Calculated properties

Calculations on Ge on Si's site next to interstitial Si in diamond cubic Si (Fd-3m) (charge -1, spin 1/2, about Cs symmetry, nucleus: Ge with 4 Si at 2.34 to 2.53 Å, part of the defect and with the most spin) with PBEsol on HSE06 geometries (remark: probably depends on the cell's size; sensitive to the k-mesh; the isotropic part lacks core polarization) yield an isotropic ⁷³Ge hyperfine constant of -0.17 MHz and a ⁷³Ge axial hyperfine parameter b (defined by A∥ = a + 2b) of -4.94 MHz.
Calculations on HF on hydroxylated α-Al2O3(0001) (5.1 terminal OH, 5.1 bridging OH per nm²) (coverage 0.73 per nm², reacted: split into F (on Al) and OH2 (with OH from the surface, unbound), 1 F-H bond opened) with ωB97M-V//r2SCAN+rVV10 (remark: not checked against measurements; other products may be lower) yield an adsorption energy with surface reaction, referenced to the gas-phase molecule (exothermic negative) of -1.37 eV.
With HSE06-D3(BJ)//r2SCAN+rVV10, we obtain for the reaction Hf* + 4 F* + HBr(g) → Hf vacancy + HfF3Br(g) + HF(g) at a top Hf atom (originally bonded to 6 F) on glassy HfOF2 (surface unit cell of 1.39 nm²) (remark: r2SCAN+rVV10 missed its lab check on which materials etch; one site of one small amorphous model) a total reaction energy per atom removed of 2.65 eV.
With LDA + Landauer transport, we obtain for the (33-62) boundary between twin-related grains of WC-type TaN (remark: the same calculation in r2SCAN missed its lab check on pure metals' clean boundaries; sensitive to the cell, as the crystal has few channels; its magnetic state is unsure) a resistance–area product (RA) of 41.3 fΩ m², a mean electron reflection probability of 65.4 % and a conductance per area from the Landauer formula of 0.01582 ×10¹⁵ S/m².
Calculations on polar orthorhombic Hf0.5Zr0.5O2 (space group 29) with cation-site Sc at 6.25% and compensating O vacancies on 1.56% of the O sublattice ((001) thin film, +2% epitaxial strain, one Hf15Zr15Sc2O63 SQS supercell, lowest unconstrained path found for ferroelectric switching of 32 f.u.) with HSE06 on r2SCAN+rVV10 geometries yield a computed energy band gap (at the transition state) of 5.17 eV.
Calculations on a C atom (bonded to 3 H and Al; one of 3 alike) of intact adsorbed AlMe3 on AlN(0001) with 0.75 ML NH2 and 0.25 ML NH3 together capping every top Al atom (adsorption density 1.00 nm⁻²) with HSE06 ΔSCF on r2SCAN+rVV10 geometries (remark: not checked against measurements; the slab has an unscreened polarization field) yield a C 1s core-level shift (CLS) referenced to C coordinated by 3 H and Al in the free AlMe3 molecule of -2.44 eV.
Calculations on the gas-phase EI fragmentation TaCl2(OH) + e⁻ → [TaCl(OH)]⁺ + Cl + 2e⁻ with PBE0-D3(BJ)//ωB97X-D3(BJ) (remark: not checked against measurements; a ground state's spin is unsure) yield a 0 K thermochemical threshold energy of 12.09 eV.
With r2SCAN+rVV10, we obtain for monoclinic (P21/c) HfO2 with Ti on 6.25% of the cation sites (clamped to the polar phase's (001) plane at 0% biaxial strain, in its own lowest orientation, one quasi-random Hf30Ti2O64 cell) an average transverse effective charge Z*_T of Ti of 5.07 e, an average transverse effective charge Z*_T of Hf of 5.16 e and an average transverse effective charge Z*_T of O of -2.58 e.
With LDA, we obtain for perovskite-structured LaLuO3 (epitaxial (001) film, +1% in-plane biaxial strain, P21/m symmetry, axes a_pc ≤ b_pc) (remark: the same calculation in PBEsol on the r2SCAN+rVV10 structure missed its lab check) an optical dielectric constant along the a axis of 4.73, an optical dielectric constant along the b axis of 4.51 and a cc component of the high-frequency dielectric tensor ε_∞ of 4.71.
Calculations on a surface Ir atom (bonded to 9 Ir, and to Cl of the adsorbate; level with the adsorbate-free surface's top heavy atom; one of 3 alike) beside adsorbed atomic Cl on pristine Ir(111) (adsorption density 0.98 nm⁻²) with RPBE ΔSCF on r2SCAN+rVV10 geometries yield an Ir 4f7/2 core-electron binding energy (CEBE) from E_F on a scale anchored to one measured line of 60.45 eV and an Ir 4f7/2 chemical shift referenced to the substrate's own Ir 4f7/2 line of -0.36 eV.
Calculations on octafluorocyclobutane adsorbed on bare Ru(0001) (coverage 0.99 × 10¹⁴ cm⁻², molecular state) with r2SCAN+rVV10 yield a d_min(F_ads···Ru_surf), nonbonded of 3.05 Å.
Calculations on gaseous TaI5 (name: tantalum pentaiodide) with CCSD(T)//ωB97X-D3(BJ) (remark: not checked against measurements; probably a little low, as the bonds to iodine come out too short) yield a vertical electron affinity of 2.75 eV and a vertical detachment energy (VDE) of the anion of 2.94 eV.
Calculations on [TaF5(OH)]⁻ + HF = [TaF6]⁻ + H2O (aqueous) with ωB97M-V/C-PCM//B3LYP-D4 with no outer waters (remark: not checked against measurements, and ωB97M-V/SMD's mean absolute error on binding constants is 8.1 log units) yield a logarithmic equilibrium constant log K at 25 °C of 6.8.
Calculations on AbC AcB-stacked antiparallel bilayer SnSe2 (stacking order: bottom → top, anions: uppercase, doping: symmetric dual gate, carrier temperature: 300 K, geometry: fixed, step: top vacuum − bottom vacuum, each extrapolated to midway between the outermost atoms) with LDA (remark: the same calculation in r2SCAN+rVV10 missed its lab check) yield a potential jump when doped with 3×10¹³ h⁺/cm² of 22.4 mV, a potential jump when doped with 1×10¹³ h⁺/cm² of 31.9 mV, a potential jump when doped with 0.3×10¹³ h⁺/cm² of 36.8 mV, a potential step ΔV at zero doping of 39.2 mV, an out-of-plane potential step at electron sheet concentration n_s = 0.3×10¹³ cm⁻² of 34.7 mV and an out-of-plane potential step at electron sheet concentration n_s = 1×10¹³ cm⁻² of 24.8 mV.
Calculations on the reaction MoO2Cl2 → MoO2Cl* + Cl* at a full inhibitor layer of thiophene (bound by thiophene → C4H3S* + ½ H2; 3.9 per nm²), less one molecule per cell, on clean TiN(100) surface (1.78 nm² surface unit cell, gas-phase pressure of 10 Pa) with transition-state theory on r2SCAN+rVV10 (remark: not checked against measurements; its electronic state is in doubt; the inhibitors move aside, over an unknown barrier; with estimated vibrations) yield a log10 of the forward turnover frequency in s⁻¹ at 400 °C, neglecting the reverse reaction of 4.2.
Calculations on Au substituting for Hf (Au_{Hf}) in monoclinic HfO2 (P2_1/c) (total magnetic moment 1 μB for q = -2 and 0 μB for q = -3) with HSE06 (remark: it has rearranged away from the named sites; the carrier changes its orbital on the way; one vibration describes it poorly; the host also self-traps holes; such barriers missed their lab check, and real ones can be far lower) yield an E_b (Marcus), hole capture, q = -3 of 0.38 eV.
Calculations on ZrO2, polar orthorhombic phase (Pca21) ((111) film, ε_biax = +2%, homogeneous ferroelectric switching, oxygen-crossing path, Pbcm intermediate structure) with r2SCAN+rVV10 yield a mean anion travel with respect to the cation sublattice of 0.752 Å and an effective charge per anion over the polarization reversal path of -2.03 e.
With transition-state theory on rev-vdW-DF2//r2SCAN+rVV10, we obtain for the reaction MoO2Cl2 → MoO2Cl* + Cl* at a full inhibitor layer of aniline (bound by aniline → C6H6N* + ½ H2; 2.6 per nm²), less one molecule per cell, on bare Mo(110) (1.54 nm² cell, gas at 10 Pa) (remark: not checked against measurements; with estimated vibrations) an E_a(from adsorbed state, 400 °C) in the Arrhenius rate law of 0.20 eV, a log k (base 10, k in s⁻¹) for the surface reaction from the adsorbed state at 400 °C of 11.7, a log10 of the rate constant of the reverse reaction in s⁻¹ at 400 °C of 12.3 and a log10 of the forward turnover frequency in s⁻¹ at 400 °C, neglecting the reverse reaction of 4.2.
With LC-ωPBE-D3(BJ)/SMD//B3LYP-D4, we obtain for the aqueous cleavage of the Ge-O bond of Ge(OH)2F-OSiH3 (a cluster model of SiGe's oxide) by H2O2 (keeping its O-O bond) (microsolvated by 3 extra waters, 1 mol/L etchant, associative route) (remark: this method missed its lab check) a relative Gibbs energy of the post-reaction complex (25 °C, separated reactants as zero) of 40.3 kJ/mol.
With PBE0-D3(BJ)//ωB97X-D3(BJ), we obtain for the gas-phase ion-pair formation e⁻ + GaMe(iPr) → Ga(iPr)⁺ + CH3⁻ + e⁻ (remark: not checked against measurements) a 0 K thermochemical threshold energy of 8.49 eV.
With rev-vdW-DF2, we obtain for an adatom of Al on free-standing monolayer h-BN (remark: the conduction band edge is a weakly bound state; such values missed their lab check) a trap depth E_c − E_t (+/0) of 2.56 eV and a trap depth E_c − E_t (0/−) of -0.07 eV.
With RPBE on rescaled rev-vdW-DF2 geometries, we obtain for C in place of one Ru atom 4.2 Å below the Al/Ru-terminated RuAl(110) surface (C relaxes off the site) (remark: the same calculation in rev-vdW-DF2 missed its lab check on pure metals) an energy cost of replacing one ruthenium atom by carbon, relative to gaseous CH4 less 2 H2 and to solid ruthenium of 4.22 eV.
Calculations on the reaction [C2H3O2]* + MoCl5 → Cl* + [C2H3O2]MoCl4* at a full inhibitor layer of acetic acid (bound by AcOH + OH* → C2H3O2* + H2O; 3.9 per nm²), less one molecule per cell, on amorphous Ta2O5 surface bearing 4.7 OH groups per nm² (1.27 nm² surface unit cell) with optB88-vdW//r2SCAN+rVV10 (remark: not checked against measurements; in the adsorbed product the ligand only bridges to the surface; one patch of a glass that a learned potential made; other bonds change too; the slab has a lower form) yield a reaction energy with the products still adsorbed, referenced to the separated reactants of -1.58 eV.
Calculations on the aqueous equilibrium [In(H2O)6]³⁺ + H2NSO3⁻ ⇌ [In(H2NSO3)(H2O)5]²⁺ + H2O (ligand, in any protonation state: sulfamate) with PBE0-D3(BJ)/SMD//B3LYP-D4 with no outer waters (remark: the same calculation in ωB97M-V/SMD missed its lab check; the method's mean absolute error on like measurements is 8.8 log units) yield a log₁₀ K_bind (25 °C) of 4.7.